crystal	symmetry	case	method	remark	result	experimental value
tetragonal Rb2SrCdAs2	P-4m2, #115	-	PBEsol	-	lowest optical phonon at the zone centre (negative if imaginary) 56.60 cm⁻¹	-
rhombohedral Mg2Cd3SSe4	R3m, #160	+1.5% biaxial strain in the (0001) plane, other dimensions held	PBEsol	-	energy relative to the unstrained cell 4.305 meV/atom; mean in-plane stress, positive in tension 1.678 GPa	-
rhombohedral CdHg4S2Se3	R3m, #160	-	HSE06	-	calculated band gap 0.20 eV	-
rhombohedral CaMgPH	R-3m, #166	+2% biaxial strain in the (11-20) plane	PBEsol	-	calculated smallest direct gap 2.116 eV	-
monoclinic Hg3ZnTe4	Pm, #6	-2.4% uniaxial strain along [100]	HSE06	-	calculated smallest direct gap 0.496 eV	-
GaBP2	P-4m2	+2.4% biaxial strain in the (110) plane, other dimensions held	PBE0	-	calculated band gap 1.67 eV	-
triclinic antimony(III) oxide	P-1, #2	-	r2SCAN+D3(BJ)	-	calculated band gap 3.40 eV	Sb2O3 (senarmontite, Fd-3m): band gap 4.2 eV
trigonal TiNb5C3	P31m, #157	-	SevenNet-0 (machine-learned potential)	-	highest zone-centre vibration of the computed cell 594.2 cm⁻¹	-
rhombohedral Be2CdZn2S5	R3m, #160	-	r2SCAN	without LO-TO splitting	top optical phonon 632 cm⁻¹	-
hexagonal TaMoRu3Ag3	P-6m2, #187	-	HSE06	-	calculated band gap 0.00 eV	-
tetragonal Ta2CrRu	P4/mmm, #123	-	PBEsol	-	density of states within about 0.2 eV of the Fermi level 0.392 states/eV per atom; mean Fermi velocity 3.624 10⁵ m/s; shear modulus (Hill average) 105.3 GPa; Young's modulus (Hill average) 278.6 GPa; elastic constant C11 457.3 GPa; elastic constant C12 165.2 GPa	-
trigonal HfTaSi2C4	P3m1, #156	-	PBEsol	-	elastic constant C33 375.0 GPa; elastic constant C44 24.97 GPa; Poisson's ratio (Hill average) 0.357; longitudinal speed of sound in a polycrystal 5.969 km/s; transverse speed of sound in a polycrystal 2.818 km/s; elastic Debye temperature 406.5 K	-
rhombohedral MgZn4Se3Te2	R3m, #160	-	PET-MAD-S 1.6 (machine-learned potential)	-	elastic constant C44 20.58 GPa; Poisson's ratio (Hill average) 0.296; longitudinal speed of sound in a polycrystal 4.087 km/s; transverse speed of sound in a polycrystal 2.201 km/s; elastic Debye temperature 247.7 K	-
trigonal beryllium sulphide	P-3m1, #164	-	HSE06+BSE	-	binding energy of the lowest direct exciton 0.691 eV; energy of the lowest bright exciton 5.266 eV; refractive index at 589 nm with excitons 2.318	-
hexagonal yttrium fluoroselenide	P-6m2, #187	-	LDA	-	mean electron mass 0.25 electron masses	-
tetragonal ruthenium monoboride	I4_1md, #109	-	revTPSS	-	volume 10.0 Å³ per atom	-
cubic ZrAuZn2	F-43m, #216	-	HSE06	-	calculated band gap 0.00 eV	-
cubic TiIrBi	F-43m, #216	-	WC	-	lowest optical phonon at the zone centre (negative if imaginary) 164.1 cm⁻¹	-
monoclinic Lu2Si2Se7	C2/m, #12	-	MACE-MPA-0 (machine-learned potential)	without LO-TO splitting	top optical phonon 353 cm⁻¹	-
tetragonal CaRuO4	I4_1/a, #88	-	HSE06	-	lattice constant a 5.205 Å; lattice constant c 11.58 Å; density 4.344 g/cm³; mean distance to the nearest neighbour 1.876 Å; shortest distance from O to its first shell of neighbours 1.760 Å; longest distance from O to its first shell of neighbours 1.760 Å	-
tetragonal SrMgLaIn	P4mm, #99	-	PBEsol	-	calculated band gap 0.00 eV	-
PtAl7	P2/m	-	LDA	-	volume 15.2 Å³ per atom	-
monoclinic Si4Ge2SnC	Cm, #8	-	SCAN+rVV10	-	density of states within about 0.4 eV of the Fermi level 0.152 states/eV per atom	-
trigonal InGa5As5Sb	P3m1, #156	-	PBEsol	-	lowest optical phonon at the zone centre (negative if imaginary) 31.77 cm⁻¹	-